Calculated properties

Calculations on the reaction Co(tmeda)Cl2* → Co(CH3N(CH2)CH2CH2N(CH3)CH3)Cl2* + H* on Si-terminated CoSi2(111) precovered with 2.7 N(CH3)2 per nm² (1.49 nm² cell, tmeda: tetramethylethylenediamine) with RPBE//rev-vdW-DF2 (remark: further bonds break past the saddle) yield an energy of the transition state relative to the gas-phase reactant of 3.18 eV.
With RPBE//rev-vdW-DF2, we obtain for the reaction Cu(acac)2* → Cu(CH3C(O)CHC(CH2)O)(acac)* + H* on Al-terminated θ-CuAl2(001) precovered with 2.7 CH3CH(CH2)CH3 per nm² (1.83 nm² cell, acac: acetylacetonate) (remark: the surface itself rearranges; the layer rearranges into a higher form than its reference, and a lower one may exist; the search may have missed a lower arrangement of the layer) an energy of the transition state relative to the gas-phase reactant of 0.96 eV.
With r²SCAN+rVV10//rev-vdW-DF2, we obtain for RhH(PF3)4* → RhH(PF3)3* + PF3* on CO-precovered Rh(111) (5.7 CO/nm²) (1.57 nm² surface supercell) (remark: the same calculation in rev-vdW-DF2 missed its lab check on clean surfaces' barriers; any barrier to entering the layer is left out; the slab's lower magnetic state isn't used) an energy of the transition state relative to the gas-phase reactant of -2.17 eV.
Calculations on the reaction NiCp(NO)* → Ni(cyclo[CCHCHCHCH])(NO)* + H* on Si-terminated NiSi2(111) precovered with 7.8 Cl per nm² (1.15 nm² surface supercell) with r²SCAN+rVV10//rev-vdW-DF2 (remark: the same calculation in rev-vdW-DF2 missed its lab check on clean surfaces' barriers; the surface itself rearranges; the layer rearranges into a higher form than its reference, and a lower one may exist; any barrier to entering the layer is left out) yield an energy of the transition state relative to the gas-phase reactant of 1.98 eV.
Calculations on the reaction TiCpCl3* → Ti(cyclo[CCHCHCHCH])Cl3* + H* on Al-terminated Al3Ti(110) precovered with 7.1 CH3 per nm² (1.4 nm² cell) with r²SCAN+rVV10//rev-vdW-DF2 (remark: the same calculation in rev-vdW-DF2 missed its lab check on clean surfaces' barriers; the layer has a lower arrangement that the search missed; the search may have missed a lower arrangement of the layer; the layer is metastable) yield an energy of the transition state relative to the gas-phase reactant of 1.63 eV.
Calculations on the reaction Mo((CH3)3CN)2(N(CH3)2)2* → Mo((CH3)3CN)2(CH3NCH2)(N(CH3)2)* + H* on Mo(321) precovered with 7.8 O per nm² (1.67 nm² surface supercell) with rev-vdW-DF2 (remark: this method missed its lab check on clean surfaces' barriers; the layer rearranges into a higher form than its reference, and a lower one may exist) yield an energy of the transition state relative to the gas-phase reactant of -1.81 eV.
Calculations on loss of CO from adsorbed RuCl2(CO)3, giving RuCl2(CO)2* and CO*, on Al-terminated RuAl(100) already carrying 5.6 CH3 per nm² (1.07 nm² surface supercell) with optB88-vdW//rev-vdW-DF2 (remark: the same calculation in rev-vdW-DF2 missed its lab check on clean surfaces' barriers; the layer rearranges into a higher form than its reference, and a lower one may exist; any barrier to entering the layer is left out) yield an energy of the transition state relative to the gas-phase reactant of -1.87 eV.
With r²SCAN+rVV10//rev-vdW-DF2, we obtain for the elementary step SiH3Cl(ads) → SiH3(ads) + Cl(ads) on PF3-precovered (2.9 nm⁻²) δ-Ni2Si(100) with Ni termination, indexed in the b < a < c setting (1.05 nm² surface supercell) (remark: the same calculation in rev-vdW-DF2 missed its lab check on clean surfaces' barriers; the barrier may be too high, as the path starts above the reactants' lowest state; the layer rearranges into a higher form than its reference, and a lower one may exist) an energy of the transition state relative to the gas-phase reactant of -1.16 eV and an energy of the transition state less that on the clean surface, both relative to the gas of 0.34 eV.
With optB88-vdW//rev-vdW-DF2, we obtain for the reaction Si2Cl6* → SiCl2SiCl3* + Cl* on Si-terminated C54-TiSi2(111) precovered with 8.8 Cl per nm² (1.36 nm² cell) (remark: the same calculation in rev-vdW-DF2 missed its lab check on clean surfaces' barriers; the layer has a lower arrangement that the search missed; the surface itself rearranges; counts from the reactant's rearranged layer; the search may have missed a lower arrangement of the layer; may include a further rebuilding of the surface) an energy of the transition state relative to the gas-phase reactant of 1.28 eV.
Calculations on the dissociation of adsorbed SiH4 into adsorbed SiH3 and H on the Cl-covered, Si-terminated TaSi2(10-12) surface (9.2 Cl nm⁻²) (1.53 nm² surface supercell) with optB88-vdW//rev-vdW-DF2 (remark: the same calculation in rev-vdW-DF2 missed its lab check on clean surfaces' barriers; the layer has a lower arrangement that the search missed; the surface itself rearranges; the layer rearranges into a higher form than its reference, and a lower one may exist; may include a further rebuilding of the surface; the layer is metastable) yield an energy of the transition state relative to the gas-phase reactant of 0.97 eV.
Calculations on the reaction CO2* → CO* + O* on Ir(211) precovered with 7.3 CO per nm² (1.09 nm² cell) with optB88-vdW//rev-vdW-DF2 (remark: the same calculation in rev-vdW-DF2 missed its lab check on clean surfaces' barriers; the layer has a lower arrangement that the search missed; the barrier may be too high, as the path starts above the reactants' lowest state; counts from the reactant's rearranged layer) yield an energy of the transition state relative to the gas-phase reactant of 0.52 eV and an energy of the transition state less that on the clean surface, both relative to the gas of 0.74 eV.
With r²SCAN+rVV10//rev-vdW-DF2, we obtain for the dissociation of adsorbed CH3OH into CH3O* and H* on Ru(10-15) bearing 1.2 2,3-dimethyl-1,3-butadiene per nm² (1.69 nm² cell, dmbd: 2,3-dimethylbutadiene) (remark: the same calculation in rev-vdW-DF2 missed its lab check on clean surfaces' barriers; any barrier to entering the layer is left out) an energy of the transition state relative to the gas-phase reactant of -0.62 eV.
Calculations on SiI3OCH3(ads) → SiI2OCH3(ads) + I(ads) on HfSi(210) (Si termination, b < c < a setting) with optB88-vdW//rev-vdW-DF2 (remark: the same calculation in rev-vdW-DF2 missed its lab check; it probably has a faster way to split) yield an energy of the transition state relative to the gas-phase reactant of -2.75 eV.
With RPBE//rev-vdW-DF2, we obtain for the reaction Ni(dmap)2* → Ni(dmap)* + dmap* on Al-terminated NiAl(100) (dmap: 1-dimethylamino-2-propoxide) an energy of the transition state relative to the gas-phase reactant of -3.47 eV.
With RPBE//rev-vdW-DF2, we obtain for the reaction Pt(CH3)3(Cp)* → Pt(CH2)(CH3)2(Cp)* + H* on Si-terminated PtSi(011) (axes b < a < c) precovered with 2.5 H per nm² (1.58 nm² surface supercell) (remark: any barrier to entering the layer is left out) an energy of the transition state relative to the gas-phase reactant of 1.43 eV.
Calculations on the reaction SiCl2F2* → SiCl2F* + F* on Si-terminated ZrSi2(021) (axes c < a < b) with RPBE//rev-vdW-DF2 (remark: DFT didn't follow the whole path) yield an energy of the transition state relative to the gas-phase reactant of 1.09 eV.